With r2SCAN+rVV10, we obtain for orthorhombic Ca₅In₂As₆ (space group Pbam) a mean energy of the filled arsenic 4p states measured from the valence band edge of -2.24 eV.

Calculations on monoclinic RbCuZrTe₃ (space group P2₁/m) with r2SCAN+rVV10 yield a mean energy of the filled tellurium 5s states measured from the valence band edge of -11.28 eV, a per-atom electron population of the occupied Te(5p) states of 4.7 and a mean energy of the filled tellurium 5p states measured from the valence band edge of -2.83 eV.

Calculations on tetragonal BaAl₂Te₄ (space group P4/nbm) with r2SCAN+rVV10 yield a mean energy of the filled tellurium 5p states measured from the valence band edge of -1.68 eV.

Calculations on tetragonal TlAgI₂ (space group I4/mcm) with r2SCAN+rVV10 yield a mean energy of the filled iodine 5p states measured from the valence band edge of -1.97 eV.

With r2SCAN+rVV10, we obtain for orthorhombic RbAg₂TaS₄ (space group Ama2) a mean energy of the filled sulfur 3p states measured from the valence band edge of -2.66 eV.

With r2SCAN+rVV10, we obtain for orthorhombic RbCeCdS₃ (space group Cmcm) a mean energy of the filled cadmium 4d states measured from the valence band edge of -9.45 eV, a per-atom electron population of the occupied S(3p) states of 4.9 and a mean energy of the filled sulfur 3p states measured from the valence band edge of -3.12 eV.

With DFT-r2SCAN, we obtain for monoclinic K₂ScCrS₄ (space group P2/m) a mean energy of the filled sulfur 3p states measured from the valence band edge of -2.08 eV.

With r2SCAN+U+rVV10, we obtain for tetragonal CsTl₂CuBr₅ (space group I422) a mean energy of the filled copper 3d states measured from the valence band edge of -3.29 eV, a per-atom electron population of the occupied Br(4p) states of 5.5 and a mean energy of the filled bromine 4p states measured from the valence band edge of -1.74 eV.

Calculations on elpasolite Cs2NaLuCl6 (space group Fm-3m) with r2SCAN+rVV10 yield a mean energy of the filled chlorine 3p states measured from the valence band edge of -1.04 eV.

Calculations on Fr2AgInBr6 (space group Fm-3m) with r2SCAN+rVV10 yield a mean energy of the filled bromine 4p states measured from the valence band edge of -1.79 eV.

With r2SCAN+rVV10, we obtain for trigonal RbLiSbCl₆ (space group P312) a mean energy of the filled chlorine 3p states measured from the valence band edge of -2.73 eV.

With r2SCAN+rVV10, we obtain for tetragonal Rb₄TlSbCl₁₂ (space group P4/mmm) a mean energy of the filled antimony 5s states measured from the valence band edge of -11.19 eV, a per-atom electron population of the occupied Sb(5p) states of 2.2, a per-atom electron population of the occupied Cl(3p) states of 5.5 and a mean energy of the filled chlorine 3p states measured from the valence band edge of -1.87 eV.

Calculations on orthorhombic Cs₂AgTaSe₄ (space group Fddd) with r2SCAN+rVV10 yield a mean energy of the filled selenium 4p states measured from the valence band edge of -1.88 eV.

With r2SCAN+rVV10, we obtain for Ba5PbS6 (space group C2/m) a mean energy of the filled sulfur 3p states measured from the valence band edge of -0.96 eV.

With r2SCAN+rVV10, we obtain for rhombohedral RbBiBe₂Cl₈ (space group R3̄) a mean energy of the filled chlorine 3p states measured from the valence band edge of -1.95 eV.

Calculations on tetragonal Rb₂ThI₂Cl₄ (space group I4/mmm) with r2SCAN+rVV10 yield a mean energy of the filled iodine 5p states measured from the valence band edge of -0.63 eV, a per-atom electron population of the occupied Cl(3p) states of 5.4 and a mean energy of the filled chlorine 3p states measured from the valence band edge of -1.79 eV.

Calculations on orthorhombic TlNiBr₃ (space group Pnma) with r2SCAN+U+rVV10 yield a mean energy of the filled bromine 4p states measured from the valence band edge of -2.42 eV.

Calculations on rhombohedral Ag₂PuI₆ (space group R3) with r2SCAN+rVV10 yield a mean energy of the filled iodine 5p states measured from the valence band edge of -2.06 eV.

Calculations on monoclinic Na₃Y₂ScTe₆ (space group C2/m) with r2SCAN+rVV10 yield a mean energy of the filled tellurium 5p states measured from the valence band edge of -1.97 eV.

With r2SCAN+rVV10, we obtain for NaBaGaSe3 (space group Pnma) a mean energy of the filled selenium 4p states measured from the valence band edge of -1.89 eV.

Calculations on olivine Fe₂GeS₄ with DFT-r2SCAN yield a mean energy of the filled sulfur 3p states measured from the valence band edge of -3.84 eV.

With r2SCAN+rVV10, we obtain for monoclinic AgMnP₂S₆ (space group C2) a mean energy of the filled sulfur 3p states measured from the valence band edge of -3.26 eV.

Calculations on K2In3GaI6 (space group C2/m) with r2SCAN+rVV10 yield a mean energy of the filled gallium 4s states measured from the valence band edge of -3.78 eV, a per-atom electron population of the occupied Ga(4p) states of 1.0, a per-atom electron population of the occupied I(5p) states of 5.4 and a mean energy of the filled iodine 5p states measured from the valence band edge of -2.17 eV.

With r2SCAN+rVV10, we obtain for orthorhombic Rb₂CuTaS₄ (space group Fddd) a mean energy of the filled sulfur 3p states measured from the valence band edge of -2.44 eV.

With r2SCAN+rVV10, we obtain for RbLiPbCl4 (space group P21/m) a mean energy of the filled chlorine 3p states measured from the valence band edge of -1.45 eV.

With r2SCAN+rVV10, we obtain for RbTlTeCl6 (space group P-31c) a mean energy of the filled tellurium 5s states measured from the valence band edge of -10.92 eV, a per-atom electron population of the occupied Te(5p) states of 2.6, a per-atom electron population of the occupied Cl(3p) states of 5.5 and a mean energy of the filled chlorine 3p states measured from the valence band edge of -2.36 eV.

Calculations on orthorhombic TlMnCl₃ (space group Pnma) with r2SCAN+U yield a mean energy of the filled chlorine 3p states measured from the valence band edge of -1.85 eV.

With r2SCAN+rVV10, we obtain for monoclinic K₂Hg₂HfI₆ (space group C2/m) a mean energy of the filled iodine 5p states measured from the valence band edge of -2.25 eV.

Calculations on triclinic CuAsBrCl₆ (space group P1) with r2SCAN+U+rVV10 yield a mean energy of the filled bromine 4p states measured from the valence band edge of -1.62 eV, a per-atom electron population of the occupied Cl(3p) states of 5.3 and a mean energy of the filled chlorine 3p states measured from the valence band edge of -2.27 eV.

Calculations on AgBiGe2Se6 (space group C2/c) with r2SCAN+rVV10 yield a mean energy of the filled germanium 4s states measured from the valence band edge of -9.95 eV, a per-atom electron population of the occupied Ge(4p) states of 2.2, a per-atom electron population of the occupied Se(4p) states of 4.5 and a mean energy of the filled selenium 4p states measured from the valence band edge of -2.74 eV.

With r2SCAN+rVV10, we obtain for rhombohedral AlGeS (space group R3̄m) a mean energy of the filled sulfur 3p states measured from the valence band edge of -5.20 eV.

Calculations on Fr4MnSb2Cl12 (space group R-3m) with r2SCAN+U+rVV10 yield a mean energy of the filled chlorine 3p states measured from the valence band edge of -2.69 eV.